| compound | space group | functional | lowest optical-branch frequency at the BZ center (negative for an imaginary mode) [cm-1] |
|---|---|---|---|
| tetragonal Ba2 O8 Pt3 Zr2 | I4/mmm | PET-OMat-S (machine-learned potential) | -295.2 |
| Zn2STe | P3m1 | DFT-PBEsol | 48.02 |